DFT results

| Compound | Case | Method | Remark | Result |
|---|---|---|---|---|
| Bi_4 on clean TaC(100) | lowest form found, unreacted with the surface | RPBE | the same calculation in r2SCAN+rVV10 missed its lab check | binding energy per atom relative to isolated adatoms (positive = bound) -0.11 eV; adatom detachment energy (one atom, final state an isolated adatom) -0.16 eV; cluster binding energy per atom with respect to atoms in vacuum (> 0 if bound) 2.16 eV; energy to split into supported clusters of 2 and 2 atoms 0.16 eV |
| Pt_3 on hydroxylated monoclinic HfO2(-111), terminal OH density 2.3 nm⁻², bridging OH density 2.3 nm⁻² | lowest form found, unreacted with the surface | r²SCAN+rVV10 | this method missed its lab check | binding energy per atom relative to isolated adatoms (positive = bound) 0.20 eV; formation energy per metal atom (reference: bulk metal) 2.03 eV; cluster binding energy per atom with respect to atoms in vacuum (> 0 if bound) 4.08 eV |
| cluster of 4 cobalt atoms on a silanized, (101)-oriented α-cristobalite SiO2 substrate with 2.4 trimethylsilyloxy and 2.4 OH groups per square nanometre | lowest form found, unreacted with the surface | r²SCAN+rVV10 | this method missed its lab check; may include a change of the surface itself; an atom lies within the surface; rests on an intact structure that is metastable against reacting with the surface | binding energy per atom relative to isolated adatoms (positive = bound) 1.53 eV; adatom detachment energy (one atom, final state an isolated adatom) 2.44 eV; cluster binding energy per atom with respect to atoms in vacuum (> 0 if bound) 2.34 eV; energy to split into supported clusters of 2 and 2 atoms 2.38 eV |